First-principles data

According to r²SCAN, the N_O defect in a-Ga-Zn-O (Ga/Zn = 2/1) (O site originally coordinated by two Ga at 1.80 and 1.84 Å and one Zn at 2.13 Å) (remark: a learned potential made the glass; not checked against measurements, and a related check on crystals missed; a single hole may be bound too weakly; one site in one model; includes a lasting rearrangement of the glass) has a donor level (+1/0) below Ec of 1.21 eV, an acceptor level (0/−1) below Ec of 0.93 eV, a donor level (+1/0) above Ev of 0.44 eV and an acceptor level (0/−1) above Ev of 0.73 eV.